Relaxed structures from a DFT study of the reaction N-SiH(NMe2)2* + NH2 → N-SiH(NMe2)(NMeCH2)* + NH3 (hydrogen abstraction by a radical; following N-H* + SiH(NMe2)3 → N-SiH(NMe2)2* + HNMe2; the grafted Si is bonded to one NH of the surface) on β-Si3N4(0001) with 6.0 NH2 and 6.0 NH per nm²

They can include metastable forms, forms that only their symmetry keeps from distorting, and reference structures, such as a clean host or a free molecule. Many lattices were held, and may come from another functional. Learned potentials proposed many of the starting structures, and made any amorphous part.

A slab (4 C, 59 H, 72 N and 46 Si atoms, net moment 1 μB), relaxed in r2SCAN+rVV10 with the first 60 atoms held:
181
Lattice="13.1581 0 0 -6.5791 11.3953 0 0 0 27.5" pbc="T T F"
H 10.907 0.976 6
H 6.859 1.361 6
H 1.971 1.461 6
H 4.328 4.775 6
H 0.28 5.159 6
H 8.55 5.26 6
H -2.251 8.573 6
H 6.859 8.958 6
H 1.971 9.058 6
H 4.546 1.866 6.36
H -0.657 2.727 6.36
H 9.268 3.005 6.359
H -2.033 5.664 6.36
H 5.922 6.525 6.36
H 2.69 6.803 6.359
H 4.546 9.463 6.36
H -0.657 10.323 6.36
H -3.89 10.602 6.359
N 8.772 0 7.197
Si 10.487 0.212 7.197
Si 7.731 1.378 7.197
Si 1.52 2.207 7.197
N -0.203 2.392 7.197
N 4.609 2.426 7.197
N 8.752 2.779 7.197
N 2.193 3.798 7.197
Si 3.908 4.011 7.197
Si 1.152 5.177 7.197
Si 8.099 6.006 7.197
N -1.97 6.225 7.197
N 6.376 6.19 7.197
N 2.173 6.577 7.197
N -4.386 7.597 7.197
Si -2.672 7.809 7.197
Si 7.731 8.975 7.197
Si 1.52 9.804 7.197
N -0.203 9.989 7.197
N 4.609 10.023 7.197
N -4.406 10.375 7.197
N 4.386 0 8.649
N 10.985 1.02 8.649
N 1.97 1.372 8.649
N 6.782 1.406 8.649
Si 5.059 1.591 8.649
Si -1.152 2.42 8.649
Si 9.251 3.586 8.649
N -2.193 3.798 8.649
N 4.406 4.818 8.649
N 0.203 5.205 8.649
N 8.549 5.171 8.649
Si -1.52 5.39 8.649
Si 5.427 6.218 8.649
Si 2.672 7.384 8.649
N 4.386 7.597 8.649
N -2.173 8.617 8.649
N 1.97 8.969 8.649
N 6.782 9.003 8.649
Si 5.059 9.188 8.649
Si -1.152 10.017 8.649
Si -3.908 11.183 8.649
Si 10.492 0.2 10.102
Si 7.739 1.389 10.101
Si 1.505 2.208 10.102
N -0.22 2.392 10.096
N 4.615 2.413 10.094
N 8.761 2.791 10.094
N 2.192 3.799 10.132
Si 3.913 3.998 10.101
Si 1.159 5.189 10.101
Si 8.086 6.007 10.101
N -1.962 6.212 10.095
N 6.361 6.189 10.094
N 2.183 6.589 10.094
N -4.387 7.598 10.13
Si -2.665 7.797 10.101
Si 7.738 8.988 10.101
Si 1.505 9.802 10.104
N -0.219 9.988 10.095
N 4.616 10.009 10.095
N -4.401 10.39 10.094
N 2.193 11.393 10.13
N 4.382 0.001 11.642
N 10.99 1.002 11.557
N 1.95 1.377 11.556
N 6.793 1.422 11.552
Si 5.075 1.586 11.554
Si -1.163 2.407 11.558
Si 9.247 3.601 11.556
N -2.192 3.8 11.649
N 4.412 4.799 11.555
N 0.217 5.222 11.557
N 8.534 5.175 11.554
Si -1.504 5.387 11.558
Si 5.42 6.203 11.556
Si 2.671 7.398 11.553
N -2.171 8.602 11.552
N 1.947 8.967 11.562
N 6.794 9.018 11.555
Si 5.075 9.184 11.556
Si -1.167 10.007 11.554
Si -3.914 11.2 11.554
N 4.389 7.595 11.651
N -0.159 2.416 12.941
N 4.568 2.448 12.939
N 8.751 2.727 12.936
N 6.425 6.216 12.938
N -2.011 6.258 12.939
N 2.198 6.508 12.941
N -0.166 10.021 12.934
N 4.557 10.05 12.937
N -4.406 10.325 12.937
Si 10.469 0.229 13.019
Si 7.719 1.366 13.016
Si 1.536 2.205 13.02
Si 3.9 4.016 13.015
Si 1.146 5.154 13.017
Si 8.121 6.008 13.017
Si -2.679 7.829 13.016
Si 7.726 8.961 13.014
Si 1.526 9.814 13.02
N 8.766 0.002 13.164
N 2.195 3.794 13.18
N -4.385 7.598 13.175
H 4.156 1.814 13.625
H 9.506 2.678 13.621
H -0.501 3.09 13.628
H -2.428 5.626 13.625
H 2.996 6.382 13.572
H 6.092 6.905 13.615
H 4.159 9.42 13.63
H -3.643 10.275 13.614
H -0.521 10.674 13.634
H 1.913 7.928 14.237
N 10.896 1.122 14.433
N 6.732 1.295 14.431
N 2.102 1.375 14.427
N 4.334 4.934 14.414
N 0.146 5.093 14.423
N 8.686 5.178 14.423
N -2.264 8.737 14.424
N 2.01 8.933 14.426
N 6.723 8.888 14.42
H 5.313 5.148 14.549
H 1.792 0.422 14.559
H 11.874 1.324 14.59
H 6.081 2.053 14.588
H 8.379 4.224 14.559
H -0.516 5.846 14.558
H -1.289 8.907 14.642
H 6.066 9.643 14.565
H -2.773 8.45 15.25
H 10.436 0.807 15.278
H 7.25 1.061 15.268
H 2.035 1.91 15.283
H 3.893 4.636 15.274
H 0.642 4.881 15.279
H 8.633 5.713 15.28
H 7.21 8.654 15.275
H 4.181 7.923 15.474
Si 1.762 9.364 16.059
H 1.908 10.845 16.179
C 4.138 7.971 16.563
H 0.492 7.001 16.736
H -1.217 7.481 16.691
N 0.173 9.072 16.692
H -0.374 11.085 16.845
H 4.956 8.625 16.911
H -1.727 9.937 16.944
H 4.342 6.962 16.95
N 2.843 8.435 17.012
C -0.229 7.739 17.098
C -0.674 10.101 17.21
H -0.282 7.661 18.194
H -0.624 10.111 18.343
C 2.734 8.463 18.46
H 1.762 8.847 18.778
H 2.851 7.453 18.878
H 3.514 9.096 18.914
N -0.349 9.985 20.141
H -0.075 10.974 20.204
H -1.351 10.015 20.368

A slab (4 C, 59 H, 72 N and 46 Si atoms, net moment 1 μB), relaxed in r2SCAN+rVV10 with the first 60 atoms held:
181
Lattice="13.1581 0 0 -6.5791 11.3953 0 0 0 27.5" pbc="T T F"
H 10.907 0.976 6
H 6.859 1.361 6
H 1.971 1.461 6
H 4.328 4.775 6
H 0.28 5.159 6
H 8.55 5.26 6
H -2.251 8.573 6
H 6.859 8.958 6
H 1.971 9.058 6
H 4.546 1.866 6.36
H -0.657 2.727 6.36
H 9.268 3.005 6.359
H -2.033 5.664 6.36
H 5.922 6.525 6.36
H 2.69 6.803 6.359
H 4.546 9.463 6.36
H -0.657 10.323 6.36
H -3.89 10.602 6.359
N 8.772 0 7.197
Si 10.487 0.212 7.197
Si 7.731 1.378 7.197
Si 1.52 2.207 7.197
N -0.203 2.392 7.197
N 4.609 2.426 7.197
N 8.752 2.779 7.197
N 2.193 3.798 7.197
Si 3.908 4.011 7.197
Si 1.152 5.177 7.197
Si 8.099 6.006 7.197
N -1.97 6.225 7.197
N 6.376 6.19 7.197
N 2.173 6.577 7.197
N -4.386 7.597 7.197
Si -2.672 7.809 7.197
Si 7.731 8.975 7.197
Si 1.52 9.804 7.197
N -0.203 9.989 7.197
N 4.609 10.023 7.197
N -4.406 10.375 7.197
N 4.386 0 8.649
N 10.985 1.02 8.649
N 1.97 1.372 8.649
N 6.782 1.406 8.649
Si 5.059 1.591 8.649
Si -1.152 2.42 8.649
Si 9.251 3.586 8.649
N -2.193 3.798 8.649
N 4.406 4.818 8.649
N 0.203 5.205 8.649
N 8.549 5.171 8.649
Si -1.52 5.39 8.649
Si 5.427 6.218 8.649
Si 2.672 7.384 8.649
N 4.386 7.597 8.649
N -2.173 8.617 8.649
N 1.97 8.969 8.649
N 6.782 9.003 8.649
Si 5.059 9.188 8.649
Si -1.152 10.017 8.649
Si -3.908 11.183 8.649
Si 10.492 0.2 10.102
Si 7.739 1.389 10.101
Si 1.505 2.208 10.102
N -0.22 2.392 10.096
N 4.615 2.413 10.094
N 8.761 2.791 10.094
N 2.192 3.799 10.132
Si 3.913 3.998 10.101
Si 1.159 5.189 10.101
Si 8.086 6.007 10.101
N -1.962 6.212 10.095
N 6.361 6.189 10.094
N 2.183 6.589 10.094
N -4.387 7.598 10.13
Si -2.665 7.797 10.101
Si 7.738 8.988 10.101
Si 1.505 9.802 10.104
N -0.219 9.988 10.094
N 4.616 10.009 10.095
N -4.401 10.39 10.093
N 2.193 11.393 10.13
N 4.382 0.002 11.641
N 10.99 1.001 11.557
N 1.95 1.377 11.556
N 6.793 1.422 11.552
Si 5.075 1.586 11.554
Si -1.164 2.407 11.558
Si 9.247 3.601 11.556
N -2.192 3.8 11.65
N 4.412 4.799 11.555
N 0.217 5.223 11.557
N 8.534 5.175 11.554
Si -1.504 5.388 11.558
Si 5.42 6.204 11.556
Si 2.67 7.398 11.554
N -2.171 8.602 11.552
N 1.946 8.966 11.563
N 6.794 9.018 11.555
Si 5.075 9.184 11.556
Si -1.167 10.008 11.554
Si -3.914 11.2 11.554
N 4.389 7.595 11.651
N -0.159 2.416 12.941
N 4.567 2.448 12.939
N 8.75 2.726 12.936
N 6.425 6.217 12.938
N -2.011 6.258 12.939
N 2.198 6.509 12.942
N -0.168 10.023 12.934
N 4.557 10.05 12.937
N -4.406 10.325 12.936
Si 10.468 0.229 13.019
Si 7.718 1.365 13.016
Si 1.536 2.205 13.02
Si 3.9 4.016 13.015
Si 1.146 5.155 13.017
Si 8.121 6.008 13.017
Si -2.679 7.83 13.017
Si 7.726 8.961 13.014
Si 1.523 9.814 13.022
N 8.765 0.001 13.164
N 2.195 3.795 13.179
N -4.385 7.599 13.175
H 4.156 1.814 13.625
H 9.506 2.678 13.621
H -0.501 3.09 13.627
H -2.428 5.627 13.625
H 2.995 6.383 13.573
H 6.092 6.905 13.614
H 4.161 9.42 13.632
H -3.643 10.275 13.614
H -0.522 10.675 13.634
H 1.908 7.929 14.244
N 10.897 1.122 14.432
N 6.73 1.295 14.43
N 2.103 1.375 14.426
N 4.335 4.934 14.414
N 0.145 5.092 14.423
N 8.686 5.178 14.423
N -2.264 8.738 14.425
N 2.001 8.935 14.432
N 6.723 8.888 14.42
H 5.314 5.148 14.548
H 1.792 0.422 14.559
H 11.875 1.324 14.588
H 6.08 2.052 14.589
H 8.379 4.224 14.559
H -0.517 5.845 14.558
H -1.29 8.912 14.644
H 6.068 9.645 14.566
H 10.437 0.808 15.278
H 7.246 1.056 15.269
H 2.036 1.91 15.283
H 3.894 4.635 15.274
H 0.641 4.879 15.279
H 8.633 5.713 15.28
H -2.775 8.455 15.251
H 7.21 8.653 15.274
H 4.179 7.93 15.474
Si 1.761 9.369 16.065
H 1.902 10.85 16.182
C 4.137 7.974 16.563
H 0.489 7.004 16.711
H -1.219 7.487 16.705
N 0.173 9.076 16.708
H 4.337 6.963 16.947
H 4.958 8.623 16.912
H -0.378 11.085 16.895
N 2.845 8.443 17.016
H -1.721 9.926 17.035
C -0.224 7.736 17.098
C -0.659 10.096 17.264
H -0.256 7.638 18.194
H -0.568 10.103 18.399
C 2.738 8.465 18.464
H 1.774 8.864 18.786
H 2.84 7.451 18.876
H 3.528 9.083 18.919
N -0.285 10.053 20.152
H -0.093 11.061 20.199
H -1.28 10.001 20.399

A slab (4 C, 59 H, 72 N and 46 Si atoms, net moment 1 μB), relaxed in r2SCAN+rVV10 with the first 60 atoms held:
181
Lattice="13.1581 0 0 -6.5791 11.3953 0 0 0 27.5" pbc="T T F"
H 10.907 0.976 6
H 6.859 1.361 6
H 1.971 1.461 6
H 4.328 4.775 6
H 0.28 5.159 6
H 8.55 5.26 6
H -2.251 8.573 6
H 6.859 8.958 6
H 1.971 9.058 6
H 4.546 1.866 6.36
H -0.657 2.727 6.36
H 9.268 3.005 6.359
H -2.033 5.664 6.36
H 5.922 6.525 6.36
H 2.69 6.803 6.359
H 4.546 9.463 6.36
H -0.657 10.323 6.36
H -3.89 10.602 6.359
N 8.772 0 7.197
Si 10.487 0.212 7.197
Si 7.731 1.378 7.197
Si 1.52 2.207 7.197
N -0.203 2.392 7.197
N 4.609 2.426 7.197
N 8.752 2.779 7.197
N 2.193 3.798 7.197
Si 3.908 4.011 7.197
Si 1.152 5.177 7.197
Si 8.099 6.006 7.197
N -1.97 6.225 7.197
N 6.376 6.19 7.197
N 2.173 6.577 7.197
N -4.386 7.597 7.197
Si -2.672 7.809 7.197
Si 7.731 8.975 7.197
Si 1.52 9.804 7.197
N -0.203 9.989 7.197
N 4.609 10.023 7.197
N -4.406 10.375 7.197
N 4.386 0 8.649
N 10.985 1.02 8.649
N 1.97 1.372 8.649
N 6.782 1.406 8.649
Si 5.059 1.591 8.649
Si -1.152 2.42 8.649
Si 9.251 3.586 8.649
N -2.193 3.798 8.649
N 4.406 4.818 8.649
N 0.203 5.205 8.649
N 8.549 5.171 8.649
Si -1.52 5.39 8.649
Si 5.427 6.218 8.649
Si 2.672 7.384 8.649
N 4.386 7.597 8.649
N -2.173 8.617 8.649
N 1.97 8.969 8.649
N 6.782 9.003 8.649
Si 5.059 9.188 8.649
Si -1.152 10.017 8.649
Si -3.908 11.183 8.649
Si 10.492 0.2 10.102
Si 7.739 1.389 10.101
Si 1.505 2.208 10.102
N -0.22 2.391 10.095
N 4.616 2.413 10.094
N 8.761 2.791 10.093
N 2.192 3.799 10.132
Si 3.913 3.998 10.1
Si 1.159 5.189 10.101
Si 8.086 6.007 10.101
N -1.961 6.211 10.094
N 6.36 6.19 10.094
N 2.183 6.59 10.095
N -4.386 7.597 10.129
Si -2.665 7.797 10.101
Si 7.738 8.988 10.1
Si 1.505 9.802 10.105
N -0.219 9.988 10.095
N 4.616 10.009 10.095
N -4.401 10.39 10.093
N 2.193 11.393 10.131
N 4.381 0.002 11.64
N 10.991 1 11.557
N 1.949 1.377 11.556
N 6.794 1.423 11.553
Si 5.075 1.586 11.554
Si -1.163 2.407 11.558
Si 9.249 3.601 11.554
N -2.191 3.799 11.647
N 4.412 4.799 11.555
N 0.217 5.223 11.557
N 8.533 5.174 11.553
Si -1.504 5.386 11.556
Si 5.419 6.203 11.556
Si 2.67 7.399 11.554
N -2.169 8.6 11.552
N 1.943 8.967 11.567
N 6.794 9.018 11.554
Si 5.076 9.184 11.555
Si -1.169 10.008 11.554
Si -3.915 11.2 11.554
N 4.388 7.596 11.651
N -0.159 2.418 12.941
N 4.567 2.447 12.939
N 8.756 2.726 12.934
N 6.424 6.215 12.938
N -2.013 6.254 12.937
N 2.199 6.509 12.942
N -0.169 10.031 12.935
N 4.557 10.049 12.937
N -4.405 10.324 12.935
Si 10.469 0.229 13.021
Si 7.721 1.368 13.016
Si 1.536 2.205 13.021
Si 3.9 4.015 13.014
Si 1.146 5.155 13.018
Si 8.12 6.006 13.017
Si -2.681 7.825 13.016
Si 7.728 8.96 13.012
Si 1.521 9.816 13.025
N 8.766 0.002 13.169
N 2.195 3.795 13.179
N -4.386 7.596 13.173
H 4.153 1.813 13.624
H 9.511 2.68 13.62
H -0.502 3.091 13.628
H -2.428 5.622 13.624
H 2.996 6.383 13.573
H 6.092 6.904 13.615
H 4.164 9.418 13.632
H -3.641 10.271 13.611
H -0.521 10.691 13.63
H 1.883 7.923 14.236
N 10.9 1.121 14.433
N 6.738 1.308 14.434
N 2.103 1.375 14.425
N 4.335 4.93 14.414
N 0.147 5.101 14.426
N 8.684 5.176 14.423
N -2.263 8.732 14.418
N 1.984 8.926 14.434
N 6.726 8.888 14.418
H 5.315 5.143 14.548
H 1.798 0.42 14.558
H 11.878 1.325 14.588
H 6.082 2.063 14.579
H 8.377 4.223 14.561
H -0.515 5.856 14.552
H -1.296 8.953 14.614
H 6.073 9.647 14.567
H 10.44 0.808 15.28
H 7.264 1.1 15.274
H 2.043 1.908 15.283
H 3.897 4.626 15.274
H 0.647 4.905 15.283
H 8.636 5.712 15.279
H -2.759 8.478 15.261
H 7.216 8.653 15.272
H 4.175 7.88 15.377
Si 1.818 9.334 16.081
H 1.977 10.811 16.206
C 4.179 7.906 16.467
H -0.478 11.027 16.542
H -1.041 7.387 16.713
H 4.39 6.888 16.825
H 5.015 8.547 16.793
N 0.253 9.053 16.811
N 2.908 8.371 16.985
C -0.67 10.066 17.001
H 0.659 7.018 17.077
H -1.697 9.782 17.207
C -0.15 7.728 17.258
H -0.373 7.734 18.332
C 2.872 8.365 18.438
H 3.025 7.347 18.822
H 1.912 8.724 18.816
H 3.666 8.998 18.866
H -0.184 10.195 19.259
N 0.128 9.922 20.194
H 0.792 10.63 20.492
H -0.677 10.016 20.805

A slab (4 C, 59 H, 72 N and 46 Si atoms, net moment 1 μB), relaxed in r2SCAN+rVV10 with the first 60 atoms held:
181
Lattice="13.1581 0 0 -6.5791 11.3953 0 0 0 27.5" pbc="T T F"
H 10.907 0.976 6
H 6.859 1.361 6
H 1.971 1.461 6
H 4.328 4.775 6
H 0.28 5.159 6
H 8.55 5.26 6
H -2.251 8.573 6
H 6.859 8.958 6
H 1.971 9.058 6
H 4.546 1.866 6.36
H -0.657 2.727 6.36
H 9.268 3.005 6.359
H -2.033 5.664 6.36
H 5.922 6.525 6.36
H 2.69 6.803 6.359
H 4.546 9.463 6.36
H -0.657 10.323 6.36
H -3.89 10.602 6.359
N 8.772 0 7.197
Si 10.487 0.212 7.197
Si 7.731 1.378 7.197
Si 1.52 2.207 7.197
N -0.203 2.392 7.197
N 4.609 2.426 7.197
N 8.752 2.779 7.197
N 2.193 3.798 7.197
Si 3.908 4.011 7.197
Si 1.152 5.177 7.197
Si 8.099 6.006 7.197
N -1.97 6.225 7.197
N 6.376 6.19 7.197
N 2.173 6.577 7.197
N -4.386 7.597 7.197
Si -2.672 7.809 7.197
Si 7.731 8.975 7.197
Si 1.52 9.804 7.197
N -0.203 9.989 7.197
N 4.609 10.023 7.197
N -4.406 10.375 7.197
N 4.386 0 8.649
N 10.985 1.02 8.649
N 1.97 1.372 8.649
N 6.782 1.406 8.649
Si 5.059 1.591 8.649
Si -1.152 2.42 8.649
Si 9.251 3.586 8.649
N -2.193 3.798 8.649
N 4.406 4.818 8.649
N 0.203 5.205 8.649
N 8.549 5.171 8.649
Si -1.52 5.39 8.649
Si 5.427 6.218 8.649
Si 2.672 7.384 8.649
N 4.386 7.597 8.649
N -2.173 8.617 8.649
N 1.97 8.969 8.649
N 6.782 9.003 8.649
Si 5.059 9.188 8.649
Si -1.152 10.017 8.649
Si -3.908 11.183 8.649
Si 10.492 0.2 10.102
Si 7.739 1.389 10.101
Si 1.505 2.208 10.102
N -0.22 2.392 10.095
N 4.616 2.413 10.094
N 8.761 2.79 10.093
N 2.192 3.799 10.131
Si 3.913 3.998 10.101
Si 1.159 5.189 10.101
Si 8.086 6.007 10.101
N -1.961 6.211 10.095
N 6.361 6.19 10.094
N 2.183 6.59 10.095
N -4.386 7.598 10.13
Si -2.665 7.797 10.101
Si 7.738 8.988 10.1
Si 1.505 9.802 10.106
N -0.219 9.988 10.095
N 4.616 10.009 10.095
N -4.401 10.39 10.093
N 2.193 11.392 10.131
N 4.383 0.002 11.641
N 10.99 1.001 11.557
N 1.95 1.377 11.555
N 6.794 1.422 11.553
Si 5.076 1.586 11.554
Si -1.163 2.407 11.558
Si 9.248 3.601 11.554
N -2.191 3.799 11.647
N 4.412 4.799 11.555
N 0.217 5.223 11.557
N 8.533 5.174 11.553
Si -1.504 5.386 11.557
Si 5.419 6.204 11.556
Si 2.67 7.399 11.554
N -2.169 8.6 11.553
N 1.944 8.967 11.567
N 6.795 9.018 11.554
Si 5.076 9.184 11.555
Si -1.167 10.008 11.554
Si -3.914 11.2 11.553
N 4.389 7.596 11.651
N -0.158 2.417 12.941
N 4.567 2.447 12.939
N 8.754 2.726 12.934
N 6.425 6.216 12.938
N -2.012 6.254 12.938
N 2.198 6.509 12.943
N -0.167 10.029 12.936
N 4.558 10.05 12.936
N -4.404 10.324 12.935
Si 10.47 0.229 13.021
Si 7.721 1.367 13.017
Si 1.536 2.205 13.021
Si 3.9 4.016 13.015
Si 1.146 5.155 13.018
Si 8.121 6.006 13.017
Si -2.679 7.826 13.017
Si 7.729 8.96 13.012
Si 1.523 9.816 13.027
N 8.767 0.002 13.17
N 2.195 3.795 13.179
N -4.385 7.596 13.174
H 4.153 1.814 13.624
H 9.509 2.68 13.62
H -0.501 3.09 13.628
H -2.428 5.623 13.624
H 2.996 6.382 13.574
H 6.092 6.905 13.615
H 4.167 9.419 13.633
H -3.64 10.272 13.611
H -0.518 10.692 13.629
H 1.894 7.924 14.238
N 10.9 1.122 14.433
N 6.735 1.302 14.432
N 2.104 1.375 14.425
N 4.335 4.933 14.414
N 0.146 5.098 14.424
N 8.684 5.176 14.423
N -2.262 8.734 14.419
N 1.991 8.928 14.436
N 6.728 8.891 14.418
H 5.314 5.146 14.548
H 1.8 0.42 14.557
H 11.878 1.325 14.589
H 6.078 2.056 14.583
H 8.376 4.224 14.561
H -0.516 5.852 14.552
H -1.295 8.955 14.615
H 6.078 9.651 14.566
H 10.439 0.811 15.279
H 7.253 1.078 15.273
H 2.043 1.908 15.283
H 3.897 4.629 15.274
H 0.645 4.899 15.281
H 8.637 5.712 15.279
H -2.76 8.483 15.262
H 7.218 8.655 15.271
H 4.226 7.943 15.387
Si 1.829 9.334 16.084
H 1.969 10.813 16.211
C 4.224 7.97 16.477
H -1.023 7.366 16.65
H -0.451 11.017 16.675
H 4.469 6.96 16.834
H 5.036 8.639 16.807
N 0.27 9.029 16.817
H 0.68 6.983 16.983
N 2.935 8.388 16.988
C -0.645 10.031 17.078
C -0.128 7.683 17.203
H -1.671 9.74 17.279
H -0.342 7.638 18.278
C 2.889 8.37 18.441
H 3.086 7.355 18.815
H 1.912 8.679 18.814
H 3.652 9.033 18.88
H -0.183 10.063 19.346
N 0.118 9.759 20.275
H 0.838 10.411 20.569
H -0.67 9.912 20.897

A slab (4 C, 56 H, 71 N and 46 Si atoms, net moment 1 μB), relaxed in r2SCAN+rVV10 with the first 60 atoms held:
177
Lattice="13.1581 0 0 -6.5791 11.3953 0 0 0 27.5" pbc="T T F"
H 10.907 0.976 6
H 6.859 1.361 6
H 1.971 1.461 6
H 4.328 4.775 6
H 0.28 5.159 6
H 8.55 5.26 6
H -2.251 8.573 6
H 6.859 8.958 6
H 1.971 9.058 6
H 4.546 1.866 6.36
H -0.657 2.727 6.36
H 9.269 3.005 6.359
H -2.033 5.664 6.36
H 5.922 6.525 6.36
H 2.689 6.803 6.359
H 4.546 9.463 6.36
H -0.657 10.323 6.36
H -3.89 10.602 6.359
N 8.772 0 7.197
Si 10.487 0.212 7.197
Si 7.731 1.379 7.197
Si 1.52 2.207 7.197
N -0.203 2.392 7.197
N 4.609 2.426 7.197
N 8.752 2.779 7.197
N 2.193 3.798 7.197
Si 3.908 4.011 7.197
Si 1.152 5.177 7.197
Si 8.099 6.006 7.197
N -1.97 6.225 7.197
N 6.376 6.191 7.197
N 2.173 6.577 7.197
N -4.386 7.597 7.197
Si -2.672 7.809 7.197
Si 7.731 8.975 7.197
Si 1.52 9.804 7.197
N -0.203 9.989 7.197
N 4.609 10.023 7.197
N -4.406 10.375 7.197
N 4.386 0 8.649
N 10.985 1.02 8.649
N 1.97 1.372 8.649
N 6.783 1.406 8.649
Si 5.059 1.591 8.649
Si -1.152 2.42 8.649
Si 9.251 3.586 8.649
N -2.193 3.799 8.649
N 4.406 4.818 8.649
N 0.203 5.205 8.649
N 8.549 5.171 8.649
Si -1.52 5.389 8.649
Si 5.427 6.218 8.649
Si 2.672 7.384 8.649
N 4.386 7.597 8.649
N -2.173 8.617 8.649
N 1.97 8.969 8.649
N 6.782 9.003 8.649
Si 5.059 9.188 8.649
Si -1.152 10.017 8.649
Si -3.908 11.183 8.649
Si 10.492 0.2 10.101
Si 7.739 1.389 10.101
Si 1.505 2.209 10.101
N -0.219 2.393 10.094
N 4.618 2.414 10.094
N 8.761 2.791 10.094
N 2.192 3.8 10.131
Si 3.914 3.998 10.1
Si 1.158 5.19 10.101
Si 8.086 6.006 10.101
N -1.962 6.211 10.095
N 6.36 6.19 10.094
N 2.182 6.591 10.095
N -4.385 7.596 10.13
Si -2.664 7.797 10.1
Si 7.739 8.986 10.1
Si 1.506 9.802 10.105
N -0.218 9.988 10.093
N 4.615 10.009 10.096
N -4.4 10.389 10.092
N 2.193 11.392 10.131
N 4.385 0.001 11.64
N 10.988 1.003 11.552
N 1.953 1.377 11.552
N 6.797 1.42 11.555
Si 5.079 1.585 11.553
Si -1.164 2.408 11.556
Si 9.246 3.6 11.557
N -2.193 3.8 11.649
N 4.413 4.799 11.555
N 0.215 5.222 11.557
N 8.529 5.173 11.555
Si -1.506 5.388 11.558
Si 5.417 6.205 11.555
Si 2.669 7.398 11.556
N -2.167 8.602 11.551
N 1.946 8.967 11.566
N 6.794 9.012 11.552
Si 5.076 9.184 11.556
Si -1.164 10.008 11.552
Si -3.912 11.2 11.551
N 4.387 7.596 11.651
N -0.157 2.415 12.935
N 4.569 2.444 12.939
N 8.752 2.727 12.94
N 6.418 6.218 12.941
N -2.02 6.256 12.941
N 2.193 6.507 12.944
N -0.161 10.032 12.933
N 4.575 10.057 12.937
N -4.407 10.327 12.93
Si 10.479 0.231 13.019
Si 7.724 1.364 13.02
Si 1.536 2.202 13.018
Si 3.901 4.012 13.012
Si 1.145 5.148 13.016
Si 8.114 6.008 13.016
Si -2.689 7.83 13.012
Si 7.724 8.967 13.012
Si 1.532 9.816 13.027
N 8.775 0 13.172
N 2.198 3.791 13.176
N 8.767 7.597 13.17
H 4.148 1.81 13.62
H 9.513 2.673 13.62
H -0.501 3.079 13.63
H -2.457 5.623 13.614
H 2.987 6.392 13.579
H 6.086 6.909 13.615
H -3.65 10.275 13.615
H -0.492 10.728 13.604
H 4.269 9.431 13.678
H 1.828 7.925 14.269
N 10.903 1.141 14.422
N 6.732 1.278 14.429
N 2.1 1.374 14.425
N 4.339 4.918 14.421
N 0.141 5.081 14.417
N 8.68 5.18 14.423
N -2.268 8.761 14.403
N 1.965 8.925 14.442
N 6.749 8.898 14.437
H 5.322 5.13 14.537
H -0.555 5.808 14.518
H -1.299 9.029 14.506
H 1.783 0.422 14.56
H 11.888 1.308 14.582
H 6.067 2.022 14.59
H 8.381 4.223 14.556
H 6.13 9.67 14.651
H 10.456 0.796 15.263
H 7.226 1.02 15.273
H 2.023 1.91 15.28
H 3.936 4.559 15.277
H 0.64 4.927 15.284
H 8.623 5.713 15.281
H -2.657 8.431 15.276
H 7.292 8.662 15.26
H -0.046 7.796 15.698
Si 2.332 9.362 16.042
H 3.726 7.028 16.097
H 5.403 7.571 16.118
H 2.198 10.836 16.209
N 3.979 9.065 16.536
C 4.432 7.684 16.611
C 0.091 7.839 16.779
N 1.384 8.399 17.102
C 4.824 10.022 17.062
H 0.007 6.814 17.171
H -0.739 8.421 17.212
H 4.464 11.034 17.18
H 5.753 9.706 17.519
H 4.517 7.352 17.657
C 1.659 8.384 18.527
H 2.639 8.819 18.735
H 1.654 7.354 18.912
H 0.906 8.951 19.095
